{"formula": "TlCu3Se2", "case": "(100) film, about 14 Å thick, with S for the outermost Se", "xc": "DFT-HSE06", "electron affinity [eV]": 3.39}
{"formula": "(110)-oriented MnRh2Ga surface", "sg": "Fm-3m", "case": "thickness t = 8.4 Å", "xc": "r2SCAN+rVV10", "net magnetic moment [μB/atom]": 1.18}
{"formula": "RbKPb2I6", "sg": "R3", "case": "S-on-I substitution (SI) (site 1 of 2), substituted fraction x = 1/18", "xc": "SG4", "computed widest gap near the Fermi level [eV]": 1.567, "computed gap between filled and empty levels [eV]": 0.000}
{"formula": "ZnSnPSb", "sg": "Cc", "case": "Se-on-P substitution (SeP), substituted fraction x = 1/8", "xc": "DFT-r2SCAN", "lattice constant a [Å]": 8.499, "lattice constant b [Å]": 8.515, "lattice constant c [Å]": 7.381, "mean distance from the doped site to its 4 nearest neighbours [Å]": 2.648, "change in volume per atom [%]": 1.766}
{"formula": "Ca2AlGeAs", "sg": "P-1", "case": "P-on-As substitution (PAs), substituted fraction x = 1/6", "xc": "DFT (LDA)", "remark": "doubtful: it includes the strain energy of another functional's geometry", "substitution energy [eV]": 0.03}
{"formula": "Nb3WSe8", "case": "neutral W antisite on the Nb site (WNb) (site 3 of 3) in a sheet, 36 atoms per supercell", "xc": "DFT-r2SCAN", "work function [eV]": 5.61}
{"formula": "InGaAs2", "sg": "P-4m2", "case": "(100) surface, 14.5 Å film", "experiment": "bulk Ga0.5In0.5As (alloy, F-43m): band gap = 0.81 eV", "xc": "HISS", "computed smallest direct gap [eV]": 1.458}
{"formula": "(100)-oriented La2Sc2BiSb surface", "sg": "I4mm", "case": "thickness t = 6.8 Å", "xc": "DFT-PBEsol", "work function [eV]": 3.17}